hybrid DFT (HSE06) predicts that Ti2Se3 [R-3m] (+2% uniaxial strain along [11-20]) has a N(E) within ~0.2 eV of EF of 0.401 states/eV per atom. rev-vdW-DF2 predicts that Sc2STe2 [R-3m] (-0.8% biaxial strain in the (0001) plane) has a N(E) within ~0.2 eV of EF of 0.217 states/eV per atom, an E_strain of 1.060 meV atom⁻¹ and an avg. in-plane stress (+ = tension) of -0.721 GPa. TM gives L12 PtCo3 (-1.6% (110) biaxial strain) a N(E) within ~0.2 eV of EF of 1.066 states/eV per atom, an average Fermi velocity of 3.153 10⁵ m/s, an electron spin polarization in an energy window around EF of -67.49 % and a highest spin magnetic moment among all atomic sites of 1.786 Bohr magnetons. DFT (PBEsol) gives InMoIr2 [P4/mmm] (in the MgMoIr2 lattice) a N(E) within ~0.2 eV of EF of 0.443 states/eV per atom and an average Fermi velocity of 6.594 10⁵ m/s. r²SCAN+SOC predicts that Fe7InN2 [P4/mmm] has a N(E) within ~0.2 eV of EF of 0.730 states/eV per atom, a highest spin magnetic moment among all atomic sites of 2.943 Bohr magnetons and a largest single-atom μ_orb (magnitude) of 0.079 Bohr magnetons. DFT (PBEsol) gives V3Al2C2N3 [R3m] (-2% (10-10) biaxial strain) a N(E) within ~0.2 eV of EF of 0.365 states/eV per atom, an E_strain of 14.51 meV atom⁻¹ and an avg. in-plane stress (+ = tension) of -13.84 GPa. DFT (r2SCAN) gives Ti4Mo [I4/m] (under uniaxial strain of +1.5% in the [100] direction, other dimensions fixed) a N(E) within ~0.2 eV of EF of 1.473 states/eV per atom, an E_strain of 0.797 meV atom⁻¹ and an applied uniaxial stress (σ > 0 for tension) of 2.156 GPa. HSE12 gives MnRhCoSi [F-43m] ((001) biaxial strain, ε∥ = -3%, ε⊥ = 0) a N(E) within ~0.2 eV of EF of 0.180 states/eV per atom, an electron spin polarization in an energy window around EF of 72.63 % and a highest spin magnetic moment among all atomic sites of 3.753 Bohr magnetons.